Calculated properties

- TlNaTe₂ [P4̄m2, no. 115], on the lattice of NaInTe2: DFT (PBEsol) (remark: doubtful: the gap is so narrow that the bands may be crossed or inverted) computed smallest direct gap 0.068 eV
- A15 PtNb₃ [Pm3̄n, no. 223]: vdW-DF2 density of states within about 0.4 eV of the Fermi level 1.131 states/eV per atom
- Pt₄HfSe₉Te [P3m1, no. 156]: rMS-RPBEl (remark: doubtful: it includes the strain energy of another functional's geometry) formation energy -0.45 eV per atom
- Na₃TeF [Pm3̄m, no. 221], -2.4% biaxial strain in the (001) plane: mBEEF volume 19.3 Å³ per atom
- MoTiSi₃C₅ [P3m1, no. 156], +1% biaxial strain in the (0001) plane: PET-OMat-S (machine-learned potential) energy relative to the unstrained cell 2.469 meV/atom, mean in-plane stress, positive in tension 3.480 GPa
- KNa2P [Fm-3m]: PET-OMat-S (machine-learned potential) shear modulus (Hill average) 11.64 GPa, Young's modulus (Hill average) 29.68 GPa, elastic constant C11 36.15 GPa, elastic constant C12 14.86 GPa, elastic constant C44 12.36 GPa, Poisson's ratio (Hill average) 0.275
- chalcopyrite BeCN2 [I-42d]: HSE06+BSE refractive index at 589 nm with excitons 2.164
- Cd4HgS3Se2 [Imm2]: DFT-LDA hole mass (harmonic mean over directions) 0.166 m_e
- Hg₄Cd₂STe₅ [P3m1, no. 156], +1% uniaxial strain along [1-100]: PBE0 (remark: doubtful) computed smallest direct gap 0.499 eV
- cobalt arsenic sulfide (CoAsS) [Pmn2₁, no. 31], +1.2% shear strain between [010] and [001]: HSE06 hybrid DFT computed smallest direct gap 1.750 eV
- MnAg2 [P4/nmm], on the lattice of TiAg2: DFT (PBEsol) (remark: without LO-TO splitting) highest zone-center phonon frequency 232 cm⁻¹
- Al5As2Sb3 [R-3m], -3% biaxial strain in the (11-20) plane: r2SCAN meta-GGA (remark: doubtful) energy relative to the unstrained cell 14.57 meV/atom
- BaWF6 [Fm-3m]: r2SCAN meta-GGA computed band gap 0.00 eV
- InAl3P3Bi [P3m1]: DFT (PBEsol) computed band gap 0.00 eV
- Sn₂BaO₃ [C2/c, no. 15], +1.5% shear strain between [001] and [010]: DD-PBE0 computed band gap 2.04 eV
- InRu₃Si₂ [P4/mmm, no. 123]: r2SCAN meta-GGA density of states within about 0.2 eV of the Fermi level 0.439 states/eV per atom, Drude plasma energy (mean over directions) 5.664 eV, Drude plasma energy (in the basal plane) 6.066 eV, Drude plasma energy (along c) 4.761 eV, resistivity times mean free path, ρλ (mean over directions) 12.14 10⁻¹⁶ Ω m², resistivity times mean free path, ρλ (in the basal plane) 10.60 10⁻¹⁶ Ω m²
- Ta2NbMo5 [C2/m]: MACE-MPA-0 (machine-learned potential) lowest optical phonon at the zone centre (negative if imaginary) 126.5 cm⁻¹
- HfBa₂O₄ [Pbam, no. 55]: DFT (PBEsol) bulk modulus 107 GPa
- NiTi₂ [I4/mmm, no. 139], on the lattice of Ti2Pd: EAM (force field) lowest optical phonon at the zone centre (negative if imaginary) 159.9 cm⁻¹
- VHfBr₆ [P3̄1m, no. 162]: rVV10 (remark: doubtful) hole mass (harmonic mean over directions) 8.903 m_e
- CsClF₆ [R3̄, no. 148], +0.8% biaxial strain in the (0001) plane: r2SCAN+D3(BJ)-ATM volume 17.1 Å³ per atom
- SnMgP₂O₈ [C2/m, no. 12], -0.5% biaxial strain in the (100) plane: r2SCAN meta-GGA lowest optical phonon at the zone centre (negative if imaginary) 157.9 cm⁻¹, mean electronic relative permittivity 2.890, long-wavelength refractive index (mean over directions) 1.700
- Al₅Ta₃ [Cmmm, no. 65]: revTPSS density of states within about 0.2 eV of the Fermi level 0.488 states/eV per atom
- Cu₂CaSiAs [I4mm, no. 107]: DFT (PBEsol) density of states within about 0.2 eV of the Fermi level 0.211 states/eV per atom, shear modulus (Hill average) 55.54 GPa, Young's modulus (Hill average) 139.2 GPa, elastic constant C11 170.3 GPa, elastic constant C12 41.24 GPa, elastic constant C13 60.70 GPa